Crystal & Space group & Method & Mean nearest-neighbour distance of Y [Å] \\
\hline
monoclinic Y2Ir2AlGa2 & Cm, no. 8 & r²SCAN & 2.928 \\